With CCSD(T)//ωB97X-D3(BJ), we obtain for the vapor-phase conversion of RhCl(CO)2 and BH3 into RhH(CO)2 and BH2Cl by exchange of ligands (remark: not checked against measurements) a molar reaction enthalpy Δ_rH at T = 298 K of -13.4 kJ mol⁻¹.